Crystal  System  Method  Remark  log10(r(hydroxylated SiGe)/r(SiO₂)) at 250 °C  log10(r(hydroxylated SiGe)/r(SiO₂)) at 400 °C  log10(r(hydroxylated SiGe)/r(SiO₂)) at 550 °C
Si0.5Ge0.5(100), with OH on each dimer's Si and H on its Ge, on alternate sides of the row versus amorphous SiO2 with 4.1 OH per nm²  initial uptake of MoOCl4 with no inhibitor, precursor partial pressure 10 Pa  transition-state theory on r²SCAN+rVV10 (no better than guessing on published processes)  this method missed its lab check on sticking probabilities; first steps on ideal surfaces, not a film's selectivity; one patch of a glass that a learned potential made; the slab has a lower form; this approach missed its lab check on selectivity  1.2  1.8  2.2